Computed values

formula, space group, system, method, remark, result
Al5Sb3Te3, Pmm2, at 600 K, r²SCAN+rVV10, -, phonon thermal conductivity 3.5 W/m·K; monoisotopic lattice thermal conductivity 3.6 W/m·K; phonon thermal conductivity κph in grains of size 100 nm 2.5 W/m·K; phononic thermal diffusivity 2.7 mm²/s; constant-volume volumetric heat capacity ρc_v 1.32 MJ/(m³ K); heat-capacity-weighted anharmonic phonon linewidth as a percentage of frequency 1.3
ordered ZnTe0.25Se0.75, "R3m, No. 160", hole-type charge carriers, HSE06 + spin-orbit coupling, -, "S (600 K, doping 1e+18 cm⁻³) 476 μV/K; S (600 K, doping 1e+19 cm⁻³) 278 μV/K; S (600 K, doping 1e+20 cm⁻³) 93 μV/K"
Al2Te3, Cc, -, r²SCAN+rVV10 and r²SCAN, signs depend on the cell's orientation, piezoelectric modulus e31 -0.05 C m⁻²; piezoelectric modulus e32 -0.04 C m⁻²; piezoelectric modulus e33 -0.03 C m⁻²; piezoelectric modulus e35 0.00 C m⁻²
WRu3, "P-6m2, No. 187", at a temperature of 600 K, r2SCAN, -, 50% thermal conductivity accumulation frequency 125 cm^-1; 90% thermal conductivity accumulation frequency 184 cm^-1
CaMg(TeO3)2, C2/c, -, r2SCAN, -, optical dielectric constant 3.25; lattice contribution to the static dielectric constant 5.42; optical index n 1.80; double refraction 0.089; below-gap reflectance 0.082; electronic polarizability 16.9 Å³ per formula unit
Co3Fe(PO4)4, "Pm, No. 6", -, r²SCAN+U and HSE06, -, "maximum thickness-shear electromechanical coupling coefficient k² 1.2 %; maximum e31,f 0.30 C m⁻²; largest piezoelectric energy harvesting (PEH) figure of merit 0.73 GPa"
BaPtRuO6, P312, at 600 K, r2SCAN, -, median speed of the phonons responsible for heat conduction along the hardest heat-flow direction 1.5 km s⁻¹; median relaxation time τ of the heat carriers in the most thermally resistive direction 5.1 ps
Ba3MnSb2O6, "P-3m1, No. 164", -, r²SCAN+U, "may be too low, without LO-TO splitting", max. phonon frequency 612 cm^-1
SrIrP, "P213, No. 198", hole-type charge carriers, r²SCAN + spin-orbit coupling, "The undoped crystal's own electrons and holes change the coefficient by 10 μV/K or more up to 10²¹ per cm³ at 300 K, up to 10²¹ at 600 K and up to 10²¹ at 900 K, and the second set's often at heavier doping and lower temperature too. Those values hang on the overlap, and on giving electrons and holes the same relaxation time. r2SCAN can close a real gap. HSE06 gives these bands no gap", "S (900 K, doping 1e+18 cm⁻³) 9 μV/K; S (900 K, doping 1e+19 cm⁻³) 9 μV/K; S (900 K, doping 1e+20 cm⁻³) 9 μV/K; S (900 K, doping 1e+21 cm⁻³) 12 μV/K"
CaIn2O4, "Cmcm, No. 63", electron carriers, r²SCAN + spin-orbit coupling, -, maximum power factor divided by relaxation time at 300 K 2.1 ×10¹⁰ W/(m K² s); maximum power factor divided by relaxation time at 600 K 5.9 ×10¹⁰ W/(m K² s); maximum power factor divided by relaxation time at 900 K 11 ×10¹⁰ W/(m K² s)
HfTi2Pd4Sb4, "I-42m, No. 121", -, r2SCAN, -, mean on-site force constant Φii of Hf 187 N/m; mean on-site force constant Φii of Ti 132 N/m; mean on-site force constant Φii of Pd 159 N/m; mean on-site force constant Φii of Sb 156 N/m
Tl2Au2P2Se6, "C2/m, No. 12", electron carriers, r²SCAN + spin-orbit coupling, "The undoped crystal's own electrons and holes change the coefficient by 10 μV/K or more up to 10¹⁸ per cm³ at 900 K, and the second set's often at heavier doping and lower temperature too. Those values hang on the gap, and on giving electrons and holes the same relaxation time. r2SCAN usually makes a gap too narrow. HSE06 gives these bands a gap of 1.55 eV", maximum power factor divided by relaxation time at 300 K 8.2 ×10¹⁰ W/(m K² s); maximum power factor divided by relaxation time at 600 K 23 ×10¹⁰ W/(m K² s); maximum power factor divided by relaxation time at 900 K 38 ×10¹⁰ W/(m K² s)